Simulation summary

Q: What does PBE+D3(BJ) give for Ga₃InS₄ (space group P3m1, trigonal)?
A: The hole conductivity effective mass (directional harmonic mean) is 0.377 m₀.

Q: What does PBE+D3(BJ) give for Al₄SSeTe₂ (space group P3m1, trigonal) (at 4 GPa) (remark: without LO-TO splitting)?
A: The highest optical phonon frequency at Γ is 484 cm-1.